{"compound": "CdZnSSe", "space_group": "R3m, No. 160", "system": "-1% biaxial strain parallel to (0001)", "method": "PBEsol", "lattice parameter a [angstrom]": 3.975, "c-axis lattice parameter [angstrom]": 20.27, "crystallographic density Dx [g cm⁻³]": 5.185, "nearest-neighbor distance averaged over all atoms [angstrom]": 2.428, "shortest Zn–neighbor distance in the first coordination shell [angstrom]": 2.392, "d_max from Zn to its first coordination shell [angstrom]": 2.428}
{"compound": "SnGeSSe", "space_group": "R3m, No. 160", "method": "r2SCAN", "lattice parameter a [angstrom]": 3.980, "c-axis lattice parameter [angstrom]": 21.59, "crystallographic density Dx [g cm⁻³]": 5.088, "nearest-neighbor distance averaged over all atoms [angstrom]": 2.674}
{"compound": "CrTaS4", "space_group": "Cmmm", "system": "+1.5% uniaxial strain along [010]", "method": "PBEsol", "lattice parameter a [angstrom]": 8.005, "cell length b [angstrom]": 8.280, "c-axis lattice parameter [angstrom]": 3.369, "crystallographic density Dx [g cm⁻³]": 5.371, "nearest-neighbor distance averaged over all atoms [angstrom]": 2.351, "shortest Cr–neighbor distance in the first coordination shell [angstrom]": 2.290}
{"compound": "CdAl₂SnO₆", "space_group": "P-3m1, No. 164", "system": "-0.75% biaxial strain parallel to (0001)", "method": "r2SCAN+D3(BJ)", "lattice parameter a [angstrom]": 3.130, "c-axis lattice parameter [angstrom]": 13.62, "crystallographic density Dx [g cm⁻³]": 5.476, "nearest-neighbor distance averaged over all atoms [angstrom]": 1.900, "shortest Al–neighbor distance in the first coordination shell [angstrom]": 1.693, "d_max from Al to its first coordination shell [angstrom]": 1.875}